DFT results

According to r2SCAN, an Pd atom occupying an Ti site in amorphous Ti$_{35}$Al$_{15}$N$_{50}$ (avg. over sites) (remark: not checked against measurements; a learned potential made the glass; some hops differ from the host atom's; only 1 site gave a value; sites were chosen for an easy hop of the host's atom) has a solute–vacancy binding energy for an adjacent Ti vacancy (positive = attraction) of -0.23 eV and an activation energy of the vacancy hop relative to that of Ti itself (difference in barriers minus vacancy binding) of 0.15 eV.
According to r2SCAN, W on Ti's site in amorphous TiB2 (mean over sites) (remark: not checked against measurements; a learned potential made the glass; some hops differ from the host atom's; sites were chosen for an easy hop of the host's atom) has a solute–vacancy binding energy for an adjacent Ti vacancy (positive = attraction) of 0.04 eV and an activation energy of the vacancy hop relative to that of Ti itself (difference in barriers minus vacancy binding) of 0.91 eV.
At the RPBE on r2SCAN geometries level, an Li atom occupying an Ti site in amorphous TiB$_2$ (avg. over sites) (remark: not checked against measurements; a learned potential made the glass; sites were chosen for an easy hop of the host's atom) shows a solute–vacancy binding energy for an adjacent Ti vacancy (positive = attraction) of 0.00 eV.
At the RPBE on r2SCAN geometries level, an Sb atom occupying an Ti site in amorphous Ti$_{38}$B$_{25}$N$_{37}$ (avg. over sites) (remark: not checked against measurements; a learned potential made the glass; some hops differ from the host atom's; sites were chosen for an easy hop of the host's atom) shows a solute–vacancy binding energy for an adjacent Ti vacancy (positive = attraction) of 0.59 eV and an activation energy of the vacancy hop relative to that of Ti itself (difference in barriers minus vacancy binding) of -0.92 eV.
According to PBEsol on r2SCAN geometries, an Bi atom occupying an Ti site in amorphous Ti$_{42}$Si$_8$N$_{50}$ (avg. over sites) (remark: not checked against measurements; a learned potential made the glass; some hops differ from the host atom's; some hops don't start from their lowest state; only 2 sites gave a value; sites were chosen for an easy hop of the host's atom) has a solute–vacancy binding energy for an adjacent Ti vacancy (positive = attraction) of 0.68 eV and an activation energy of the vacancy hop relative to that of Ti itself (difference in barriers minus vacancy binding) of -1.46 eV.
According to PBEsol on r2SCAN geometries, Mo on Ti's site in amorphous Ti35Al15N50 (mean over sites) (remark: not checked against measurements; a learned potential made the glass; some hops differ from the host atom's; sites were chosen for an easy hop of the host's atom) has a solute–vacancy binding energy for an adjacent Ti vacancy (positive = attraction) of -0.04 eV.